DFT results

AM05 run on Ca5Mg (space group P-6m2) (remark: doubtful: it includes the strain energy of another functional's geometry) finished: formation energy per atom = 0.0 eV atom⁻¹
MS-PBEl run on CrNbRuTa (space group P4mm) (remark: doubtful: it includes the strain energy of another functional's geometry) finished: formation energy per atom = -0.3 eV atom⁻¹
hybrid DFT (HSE06) run on M-type LuTaO4 (space group C2/c), La substituting for Lu, 1 in 4 finished: calculated largest E_g near the Fermi energy = 5.691 eV, calculated E_LUMO − E_HOMO = 5.691 eV
hybrid DFT (HSE06) run on AlAuC2V4 (space group P-6m2), Au_Al^× center, relative to the pure elements, supercell of 32 atoms (remark: doubtful: it includes the strain energy of another functional's geometry) finished: E_f = 0.4 eV